Simulation summary

With PBEsol, we obtain for the band of the symmetric Si-O stretch of O bonded to two Si (mixed with the symmetric Si-O stretch of O bonded to C and Si; skeletal bend at Si bonded to four O; one mode per cell) at the reacting site after the step O-H* + Si(nPr)(OMe)3 → O-Si(OMe)3* + C3H8 on α-cristobalite SiO2(101) with 4.9 single silanols per nm² (1.6 nm² cell) (remark: not checked against measurements; the product may have lower forms; rough, from few k-points) an infrared intensity (per cell, summed over both in-plane directions) of 17 km/mol.